Computed values

Within PET-OMat-S (machine-learned potential), hexagonal diamond tin (space group P63/mmc) is found to have a lowest zone-center optical phonon frequency (negative if imaginary) of 30.33 cm⁻¹.

Within PBEsol, CuCoNi2Al4 (space group Pmmm) (uniaxial [010] strain of -2%) is found to have a lattice constant a of 2.882 angstrom, a lattice constant b of 5.629 angstrom, a c-axis length of 5.836 angstrom, a crystal density of 6.100 g/cm^3, an average nearest-neighbor distance of 2.471 angstrom and a shortest Cu–neighbor distance in the first coordination shell of 2.520 angstrom.

Within PBE, CdAl2CGe (space group P3m1) (in the unit cell of MgAl2CGe) is found to have a near-Fermi-level density of states (DOS, window half-width ≈ 0.2 eV) of 0.218 states/eV per atom.

rubidium tetrafluoroferrate(III) (RbFeF4) (space group P4/mmm) was studied in r2SCAN, where its lattice constant a equals 3.882 angstrom, its c-axis length equals 6.411 angstrom, its crystal density equals 3.734 g/cm^3, its average nearest-neighbor distance equals 2.098 angstrom, its shortest Rb–neighbor distance in the first coordination shell equals 3.046 angstrom and its longest Rb bond length in the first coordination shell equals 3.046 angstrom.